First-principles data

[PET-OMat-S (machine-learned potential)] RuNi in P2/m: volume = 12.4 Å³/atom
[GGA-PBE] SnPbAu₄P₄ in Amm2, at 4 GPa: density of states at the Fermi level = 0.343 states/eV per atom
[PET-OMAD-S (machine-learned potential)] TiNbC2 in P4/mmm: bulk modulus = 256 GPa
[PBE+D4] aluminium nitride, +1.5% biaxial strain in the (0001) plane, other dimensions held: computed smallest direct gap = 3.956 eV; vs expt.: unstrained AlN (P63mc): band gap 6.28 eV
[r²SCAN] GaIn₂P₂Sb in P3m1: volume = 26.7 Å³/atom
[GGA-PBEsol] yttrium orthoniobate in P2₁, at 3 GPa: longest distance from O to its first shell of neighbours = 2.366 Å, change in volume = -2.156 %
[PET-OMAD-S (machine-learned potential)] Ta₂S₅ in C2/m (remark: doubtful: it relaxed to a cell whose proportions differ from the given one's by over 8%): energy of formation = -0.71 eV/atom
[PET-OMat-S (machine-learned potential)] Sn5Si3 in P-43m: shear modulus (Hill average) = 30.53 GPa, Young's modulus (Hill average) = 75.03 GPa, elastic constant C11 = 75.50 GPa, elastic constant C12 = 31.41 GPa, elastic constant C44 = 37.97 GPa, Poisson's ratio (Hill average) = 0.229
[GGA-PBEsol] ZrCe₃O₈ in C2/m: lowest optical phonon at the zone centre (negative if imaginary) = 53.25 cm⁻¹
[GGA-PBEsol] lithium niobite in P6₃/mmc, -2.4% uniaxial strain along [0001]: lattice constant a = 2.896 Å, lattice constant c = 10.13 Å, density = 5.949 g/cm³, mean distance to the nearest neighbour = 2.087 Å, shortest distance from Li to its first shell of neighbours = 2.076 Å, longest distance from Li to its first shell of neighbours = 2.076 Å; vs expt.: unstrained LiNbO2 (hexagonal, P63/mmc): a = 2.906, c = 10.447 Å (X-ray powder diffraction)
[PET-OMat-S (machine-learned potential)] SnGeSi₂O₈ in P1, -3% biaxial strain in the (001) plane: volume = 16.4 Å³/atom
[LDA+U] Hf₂PbBaO₆ in P4/mmm (remark: doubtful): hole mass (harmonic mean over directions) = 1.504 m_e
[PBEsol+D3(BJ)] NaO₃Cl in P2₁/m: computed band gap = 5.04 eV
[LDA] Sn₂Zn₃Cu in Pmm2, +0.5% biaxial strain in the (100) plane: volume = 18.2 Å³/atom
[r²SCAN] InSbTe₃ in P1̄: density of states within about 0.2 eV of the Fermi level = 0.251 states/eV per atom
[MACE-MPA-0 (machine-learned potential)] KRbAs₂F₁₂ in P1̄: volume = 16.6 Å³/atom